| crystal | symmetry | system | theory | remark | result |
|---|---|---|---|---|---|
| free-standing (010) slab of nonpolar orthorhombic (Pbcn) HfO2 with 6 cation layers | - | planes indexed using lattice constants 4.9, 5.7, 5.2 Å, after adsorption of 2 H2O on each face of the 25 Å² cell | HSE06 on r2SCAN+rVV10 geometries | not checked against measurements | energy of the parent bulk crystal relative to the bulk monoclinic (P21/c) phase 65.5 meV per cation |
| homogeneous gas-phase protolytic reaction between AlH(CH3)(OH) and H2O producing AlH(OH)2 and CH4 | - | - | PW6B95-D3(BJ)//ωB97X-D3(BJ) | the same calculation in ωB97M-V missed its lab check on activation energies | activation enthalpy at 298 K relative to the separated reactants on the singlet surface -7.9 kJ/mol |
| (111) BaF2 | - | reaction Ba* + 2 F* + 2 PMe3(g) → Ba vacancy + BaF2(PMe3)2(g) at a top Ba atom (originally bonded to 7 F), cell area 1.48 nm² | ωB97M-V//r2SCAN+rVV10 | not checked against measurements | net reaction energy per atom removed 5.00 eV |
| otherwise clean GaN(10-10) at ε∥ = −1.5% | - | reaction NH3(g) + CH3* → NH2* + CH4(g) (exchange with a surface group; the molecule's H atom bonds to the surface group's C atom, and the rest of the molecule stays on the surface) at a surface Ga atom, with an H-terminated N neighbour, 1.28 nm² supercell | ωB97M-V//r2SCAN+rVV10 | not checked against measurements; a higher saddle may lie on the way; the barrier may be largely the molecule's release from another site; the saddle covers only a later part of the step; the saddle covers only part of the step | Ea,rev (from adsorbed products) 0.73 eV |
| amorphous In-Ga-Zn oxide (In:Ga:Zn = 2:1:3) | - | O atom (bonded to 2 In and 2 Zn; 3.07 Å from the defect) at an O vacancy holding two H (charge +2; as one H on metal and a hydroxyl; the missing O was bonded to 1 Ga and 3 Zn; nearest metals Zn at 1.9 Å, Zn at 2.0 Å, Zn at 2.3 Å, Ga at 3.1 Å and Zn at 3.4 Å) | r²SCAN | not checked against measurements; a learned potential made the glass; without the cell's charged background, about 0.2 eV higher per unit of positive charge; with the core hole its sign may differ | initial-state O 1s core-level shift (CLS) from the mean O binding energy in the defect-free film -0.29 eV; initial-state chemical shift of the O 1s XPS binding energy from the same atom's defect-free value -0.04 eV |
| GaP (space group F-43m) doped with 3.9×10²⁰ cm⁻³ Si occupying 1.56% of the P sublattice | - | regularly spaced neutral dopants, constrained to the pristine r2SCAN cell, no SO coupling | r²SCAN | the same calculation in HSE06 missed its lab check | theoretical ΔEg on doping (host-like band edges) -0.093 eV |
| IrAl3 | P63/mmc | (0001) surface, Na3As-type structure, 15.5 Å slab, relaxed in the 1×1 cell, cut between atomic planes 1.24 Å apart, with Al outermost on both sides | r²SCAN | r2SCAN probably overstates the clean faces' magnetism; may depend on the slab's thickness | work function 3.9 eV |
| dissociation of adsorbed SiCl2 into adsorbed SiCl and Cl on the F-covered, Si-terminated Mo3Si(110) surface (14.8 F nm⁻²) | - | A = 1.35 nm² | r2SCAN+rVV10//rev-vdW-DF2 | the same calculation in rev-vdW-DF2 missed its lab check on clean surfaces' barriers; the layer has a lower arrangement that the search missed; the barrier may be too high, as the path starts above the reactants' lowest state; the surface itself rearranges; counts from the reactant's rearranged layer; the top may be too high, as its layer is in a higher form than the reactant's; may include a further rebuilding of the surface; any barrier to entering the layer is left out; only an estimate, as no saddle converged | saddle-point energy with respect to the gaseous reactant -0.88 eV |
| Si0.5Ge0.5(100)-(2×1), with one H on each dimer atom, after adsorbing 6.5 O per nm² | - | 1.23 nm² cell | r2SCAN+rVV10 | a rebuilt layer, which a real surface needn't reach; one random arrangement of the alloy | back bonds broken per computational cell 13 |
| reactant complex of the gas-phase protolysis Hf(N(CH3)2)3Cp + N2H4 → Hf(N(CH3)2)3(NH2NH) + CpH | - | spin singlet | r2SCAN-D4//ωB97X-D3(BJ) | not checked against measurements | relative enthalpy at 298 K (vs. separated reactants) -39.6 kJ/mol |
| reaction Ru(C6H6)(tmm)* → Ru(tmm)* + C6H6* on Ru(0001) precovered with 10.1 O per nm² | - | 1.59 nm² cell, tmm: trimethylenemethane | rev-vdW-DF2 | this method missed its lab check on clean surfaces' barriers; the path may rise further; only an estimate, as no saddle converged | Ea from the adsorbed reactant 0.71 eV; saddle-point energy with respect to the gaseous reactant -0.35 eV |
| gaseous RhCp(OH2) | - | name: aqua(cyclopentadienyl)rhodium | G0W0@ωB97X-D3(BJ)//ωB97X-D3(BJ) | not checked against measurements | BE of occupied level 13 (levels counted from the highest, degeneracies grouped) 16.3 eV; BE of occupied level 14 (levels counted from the highest, degeneracies grouped) 16.9 eV; BE of occupied level 15 (levels counted from the highest, degeneracies grouped) 17.4 eV; BE of occupied level 16 (levels counted from the highest, degeneracies grouped) 20.1 eV; BE of occupied level 17 (levels counted from the highest, degeneracies grouped) 21.8 eV; BE of occupied level 18 (levels counted from the highest, degeneracies grouped) 26.2 eV |
| cubic boron arsenide | F-43m | H in an interstitial position (H_i), M_tot = 1 μ_B at q = 0, M_tot = 0 μ_B at q = -1, metastable state at q = 0 | HSE06 | from an extrapolated curve; such barriers missed their lab check, and real ones can be far lower | ΔEb for electron capture, q = 0 (classical, from potential energy curves along the configuration coordinate) 0.88 eV |
| SiO2(0001) (α-quartz) bearing 9.7 F nm⁻² | - | etch step (*O)2SiF2 + CF3(g) → (*O)SiF2(CF3) + *O• (CF3• breaking the Si-O back bond, from the Si side), cell area 1.44 nm² | HSE06-D3(BJ)//r2SCAN+rVV10 | this method missed its lab check on barriers; semilocal DFT tends to lower or remove radicals' barriers | Ea from the adsorbed state 2.91 eV; energy of the transition state relative to the isolated reactants 2.80 eV; backward reaction barrier 0.17 eV; overall activation energy, taken as the largest climb from any state to a later one 2.91 eV |
| gaseous Cr(CO)4(CNMe)⁺ | - | quartet, cation of: tetracarbonyl(methyl isocyanide)chromium | r2SCAN-D4//ωB97X-D3(BJ) | a ground state's spin is unsure | electronic energy of the S = 1/2 state relative to the S = 3/2 state -0.15 eV |
| Pt diffusion along the Rh(111)/Ti-terminated TiN(111) coincidence interface | - | 16:13 surface unit cells, twist angle 13.9°, in-plane strain in TiN of -0.4% and -0.4% | r²SCAN | this method missed its lab check; an idealized interface | relative energy of substitutional Pt, referenced to the most stable Pt state there 0.00 eV |
| the gas-phase ligand exchange TaHCl4 + AlH3 → TaH2Cl3 + AlH2Cl | - | - | collision-limit rate theory on ωB97M-V//ωB97X-D3(BJ) | not checked against measurements; no saddle was found, and the real rate may be far lower; one step's saddle wasn't found in DFT; the pair may be trapped as a complex | log10 k∞ at 100 °C (upper limit, k∞ in cm³ molecule⁻¹ s⁻¹) -9.4; log10 k∞ at 200 °C (upper limit, k∞ in cm³ molecule⁻¹ s⁻¹) -9.3; log10 k∞ at 300 °C (upper limit, k∞ in cm³ molecule⁻¹ s⁻¹) -9.3; log10 k∞ at 400 °C (upper limit, k∞ in cm³ molecule⁻¹ s⁻¹) -9.2 |
| corundum (alumina) | - | C-on-O substitution (C_O), spin state with total moment 0 μB for defect charge +2 and 1 μB for defect charge +1 | HSE06 | it has rearranged away from the named sites; one charge is never the lowest (negative U) | (+2/+1) defect level above the top of the valence band 2.86 eV; (+2/+1) defect level below the bottom of the conduction band 5.25 eV |
| amorphous In-Ga-Zn oxide (In:Ga:Zn = 3:1:2) | - | Zn atom (bonded to 4 O; 3.59 Å from the defect) at an O vacancy with one H 4.4 Å away (charge -1; as H on metal; the missing O was bonded to 3 In; the metals nearest to the vacant site are In at 1.5 Å, In at 2.2 Å, Ga at 2.5 Å, In at 2.7 Å and In at 3.5 Å) | HSE06 on r2SCAN geometries | such values missed their lab check; a learned potential made the glass; it may ionize in a larger cell; metals trap two of the electrons, and in HSE06 such forms are almost never as stable as charge +1; includes a lasting rearrangement of the glass | ⁶⁷Zn quadrupolar coupling constant C_Q 15.1 MHz |
| reactant complex of the gas-phase abstraction Ru(dmbd)(CO)3 + O → Ru(CH3C(CH2)C(CH2)CH2)(CO)3 + OH | - | triplet; dmbd: 2,3-dimethylbutadiene | PW6B95-D3(BJ)//ωB97X-D3(BJ) | not checked against measurements | relative enthalpy at 298 K (vs. separated reactants) -104.3 kJ/mol |
| non-crystalline In–Ga–Zn oxide with [In]:[Ga]:[Zn] = 1:4:1 | - | Zn atom (bonded to 4 O; 3.77 Å from the defect) at an O vacancy (charge 0; the missing O was bonded to 1 In and 2 Ga; nearest metals Ga at 1.8 Å, In at 1.8 Å, Ga at 2.6 Å, Ga at 3.3 Å and Ga at 3.3 Å) | r²SCAN | not checked against measurements; a learned potential made the glass; with the core hole its sign may differ | initial-state Zn 1s core-level shift (CLS) from the mean Zn binding energy in the defect-free film 0.26 eV; initial-state chemical shift of the Zn 1s XPS binding energy from the same atom's defect-free value 0.08 eV |
| Rh(cyclo[C(CH2)CHCHCHCH])(chd)* → Rh(chd)* + cyclo[C(CH2)CHCHCHCH]* on Rh(100) | - | chd: 1,3-cyclohexadiene | RPBE//rev-vdW-DF2 | an adsorbate's ring lies on the surface, and has nearly left its metal | Ea from the adsorbed reactant 0.21 eV |
| 4H-silicon carbide | - | P–vacancy defect pair (P_C–V_C), first defect on the hexagonal (h) and second on the cubic (k) C site, net magnetic moment 0 μB when the charge is +1 and 1 μB when it is 0 | DD-r2SCAN | one charge is never the lowest (negative U); such values missed their lab check | vertical emission energy for radiative capture of an electron by the defect in charge state +1 0.58 eV; vertical optical transition energy for electron ionization at q = 0 1.84 eV; vertical emission energy for radiative capture of a hole by the defect in charge state 0 1.66 eV; vertical excitation energy from the VBM to the defect level, initial charge state +1 2.92 eV |
| rutile TiO2 | P42/mnm | Mo on Ti's site, net spin 0 μB at charge +2 and 1 μB at charge +1 | r²SCAN | depends on the cell's size; the host also self-traps holes; such barriers missed their lab check, and real ones can be far lower | ΔEb for hole capture, q = +1 (classical, from potential energy curves along the configuration coordinate) 0.20 eV |
| InGaZnO4 | P2/m | W on In's site next to a vacancy of Ga, Ga and Zn ordered in rows, charge -1, spin 1/2, on the In site with 6 O at a mean 2.19 Å, about C1 symmetry, nucleus: In with 6 O at 2.12 to 2.26 Å, 3.34 Å from the atom with the most spin | PBEsol on HSE06 geometries | sensitive to the k-mesh | NQCC of ¹¹⁵In 207 MHz; Voronoi spin population of the atom 0.023 electrons |
| clean (110) surface of tungsten | - | C atom (in C2H6Ga; bonded to 3 H and Ga, and to W of the surface) of the adsorbed product of the step GaMe3 → GaMe2* + Me*, surface concentration Γ = 0.88 nm⁻² | r2SCAN ΔSCF on r2SCAN+rVV10 geometries | its lab check passed, but had no case like this; the product may have lower forms | C 1s BE (vs. EF, one-point calibration to experiment) 283.38 eV |
| wurtzite zinc oxide | P6_3mc | Na–vacancy defect pair (Na_Zn–V_O), charge 0, spin 1/2, about Cs symmetry, nucleus: O with 4 Zn at 1.93 to 2.01 Å, 4.6 Å from the atom with the most spin | r2SCAN on HSE06 geometries | this charge is never the stable one; in a test radical the isotropic part was over 25% off the all-electron value | a_iso(¹⁷O) -14.1 MHz; ¹⁷O dipolar hyperfine coupling T (A∥ = a_iso + 2T) -3.82 MHz |
| entrance-channel complex of the gas-phase Hf(NH2)2Cl2 + NH3 → Hf(NH2)3Cl + HCl protolysis | - | spin singlet | PBE0-D3(BJ)//ωB97X-D3(BJ) | not checked against measurements | relative enthalpy at 298 K (vs. separated reactants) -78.6 kJ/mol |
| initially bare Au(100), after adsorbing 3.0 I per nm² | - | removal of one surface atom as Au(g), 1.34 nm² cell | RPBE//r2SCAN+rVV10 | not checked against measurements; an upper bound | E_removal (easiest site found, any ligands from the surface) 2.34 eV |
| bare Mo(110) | - | band of the in-plane vibration of H bonded to three Mo (the higher in wavenumber of 2 such; one mode per cell) at the reacting site before the step NMe2* + H* → HNMe2 (earlier: HNMe2 dissociates at a bond to H), 1.1 nm² cell | rev-vdW-DF2 | such values missed their lab check in r2SCAN+rVV10 | harmonic vibrational frequency 805 cm-1 |
| clean β-Ga2O3(010) surface | - | surface Ga atom (bonded to 4 O; 0.7 Å below the adsorbate-free surface's top heavy atom) beside reacted AsH3 (split into AsH2 (on Ga) and H (on O)), surface concentration Γ = 0.73 nm⁻² | HSE06 ΔSCF on r2SCAN+rVV10 geometries | its lab check passed, but had no case like this; the surface is metastable, as it has a lower form; its calibration, in a metal, may not carry over; other products may be lower | EB(Ga 2p3/2) (adsorbate-free surface E_vac = 0, calibrated to one experimental line) 1124.18 eV |
| SiH3CH3 on PtSi(011) (axes b < a < c), Si termination, precovered with 7.6 F per nm² | - | A = 1.58 nm² | r2SCAN+rVV10//rev-vdW-DF2 | the same calculation in rev-vdW-DF2 missed its lab check on clean surfaces; the surface itself rearranges; the layer rearranges into a lower form than its reference; it may split as it lands; the layer has a lower arrangement that the search missed; may include a further rebuilding of the surface; it binds differently on the clean surface | adsorption energy difference from the bare surface (positive if weaker) -0.25 eV |